Within r²SCAN, CeNiAl [P-62m] (on the lattice of CeNiCd) is found to have an average nearest-neighbor distance of 2.767 angstrom and an average Al-site bond length (12 nearest neighbors) of 3.047 angstrom. CoCuIrTi [P4₂22] (same cell size and shape as TiCoIrAl) was studied in r²SCAN (remark: doubtful), where its average nearest-neighbor distance equals 2.564 angstrom and its average Cu-site bond length (8 nearest neighbors) equals 2.590 angstrom. AgNbPd [I4mm] (same cell size and shape as ZrPdAg) was studied in r²SCAN, where its average nearest-neighbor distance equals 2.847 angstrom and its average Nb-site bond length (10 nearest neighbors) equals 2.889 angstrom. TiSi2O6 [C2] (+3.6% shear strain between [001] and [010]) was studied in r²SCAN, where its average nearest-neighbor distance equals 1.640 angstrom, its min. Si–1NN distance equals 1.616 angstrom and its longest center-to-vertex distance in the Si coordination polyhedron equals 1.625 angstrom. Within HSE, AuGaS2 [P42/m] (on the lattice of AuAlS2) (remark: doubtful: two programs disagree under PBEsol) is found to have an average nearest-neighbor distance of 2.301 angstrom and an average Ga-site bond length (4 nearest neighbors) of 2.302 angstrom. Within rVV10, C₈H₁₄O₄ [P1] (ε_biax = +1% in the (010) plane, all other strains zero) is found to have an average nearest-neighbor distance of 1.104 angstrom, a min. C–1NN distance of 1.098 angstrom and a longest center-to-vertex distance in the C coordination polyhedron of 1.543 angstrom. Within r²SCAN, GaPdY [P-62m] (ε_biax = -2.4% in the (0001) plane, all other strains zero) is found to have an average nearest-neighbor distance of 2.726 angstrom, a min. Y–1NN distance of 2.874 angstrom and a longest center-to-vertex distance in the Y coordination polyhedron of 3.187 angstrom. Within GGA-PBEsol, Ta2Ag [Fmmm] (on the lattice of Ta2Zn) is found to have an average nearest-neighbor distance of 2.781 angstrom and an average Ag-site bond length (12 nearest neighbors) of 2.882 angstrom. Within GGA-PBEsol, Co₂FeMnPb₂ [Pmc2₁] (same cell size and shape as MnFeCo₂Ge₂) is found to have an average nearest-neighbor distance of 2.311 angstrom and an average Pb-site bond length (9 nearest neighbors) of 2.504 angstrom. Within r²SCAN, Cu5Al4 [I4/mmm] (-3% uniaxial strain along [100], other dimensions held) is found to have an average nearest-neighbor distance of 2.498 angstrom, a min. Cu–1NN distance of 2.449 angstrom and a longest center-to-vertex distance in the Cu coordination polyhedron of 2.624 angstrom. Mn3FeB3C [Pm] (+2.4% biaxial strain in the (001) plane, other dimensions held) was studied in GGA-PBEsol, where its average nearest-neighbor distance equals 1.951 angstrom, its min. B–1NN distance equals 1.749 angstrom and its longest center-to-vertex distance in the B coordination polyhedron equals 1.797 angstrom. Within r²SCAN, CaRhCl6 [R-3] (+1.12% shear strain between [0001] and [11-20]) is found to have an average nearest-neighbor distance of 2.378 angstrom, a min. Rh–1NN distance of 2.323 angstrom and a longest center-to-vertex distance in the Rh coordination polyhedron of 2.325 angstrom.